Computed values

Compound  Symmetry  Case  Functional  Remark  Result
rhombohedral Na2BiSbO6  R3  +1% isotropic strain within the (0001) plane  PBE  -  energy relative to the unstrained structure 1.823 meV/atom; mean biaxial stress (tension positive) 2.239 GPa
hexagonal intermetallic KCoNiIn9  P-6m2  +2.4% (10-10) biaxial strain, out-of-plane dimension fixed  PBE  -  energy relative to the unstrained structure 8.366 meV/atom; mean biaxial stress (tension positive) 2.126 GPa
ScF3  Pm-3m  -  r2SCAN+SOC  -  Voigt–Reuss–Hill shear modulus 43.55 GPa; Young's modulus (Voigt–Reuss–Hill average) 114.0 GPa; elastic tensor component C11 260.0 GPa; elastic tensor component C12 18.70 GPa; elastic tensor component C44 18.39 GPa; Poisson's ratio ν_H in the Hill approximation 0.308
monoclinic HfVSe4 (hafnium vanadium selenide)  Pc  -  LDA  doubtful: it includes the strain energy of another functional's geometry  E_form -0.82 eV/atom
tetragonal Sr2RuNbO6 (strontium ruthenium niobium oxide)  I4/m  -1.5% isotropic strain within the (001) plane  PBE  -  length of lattice vector a 5.560 Å; lattice constant c 8.138 Å; theoretical density 6.140 g/cc; average nearest-neighbor distance 2.116 Å; d_min(Nb–first shell) 1.973 Å; d_max from Nb to its first coordination shell 2.014 Å
rhombohedral Y6ScInN8 (yttrium scandium indium nitride)  R-3m  -  r2SCAN  -  length of lattice vector a 3.420 Å; lattice constant c 66.33 Å; theoretical density 5.969 g/cc; average nearest-neighbor distance 2.401 Å
CoNi3Ge2Si2  Pm  +0.5% uniaxial strain along [001]  PET-OMat-S (machine-learned potential)  -  cell volume per atom 12.8 A^3/atom
vacancy-ordered double perovskite Rb2SnBr6  Fm-3m  -  PBE  -  average electronic part of the relative permittivity 3.266; static refractive index n(0) averaged over directions 1.807; linear birefringence (e-ray index minus o-ray index) 0.000